First-principles data

With hybrid DFT (HSE06), we obtain for InGaO3 II a calculated band gap E_g of 3.28 eV. In the lab, InGaO3 (β-Ga2O3 type, C2/m) shows a band gap of 3.3 eV (approximate).
With DFT (r2SCAN), we obtain for tetragonal niobium molybdenum germanide NbMo2Ge2 (P4/mbm, tetragonal) a calculated band gap E_g of 0.00 eV.
Calculations on tetragonal titanium vanadium oxide Ti2VO6 (P42/mnm, tetragonal) with hybrid DFT (HSE06) yield a calculated band gap E_g of 2.76 eV.
With hybrid DFT (HSE06), we obtain for rhombohedral calcium manganese oxide Ca2Mn3O8 (R-3m, rhombohedral) a calculated band gap E_g of 3.21 eV.
Calculations on CaCu2O2 (I41/amd) with hybrid DFT (HSE06) yield a calculated band gap E_g of 2.75 eV.
Calculations on cubic PtAsP (P213, cubic) with hybrid DFT (HSE06) yield a calculated band gap E_g of 1.17 eV.
Calculations on Ge2Te3 (C2) with DD-r2SCANH with spin-orbit coupling yield a calculated band gap E_g of 1.22 eV.
With hybrid DFT (HSE06), we obtain for MgHfWO6 (R3) a calculated band gap E_g of 4.84 eV.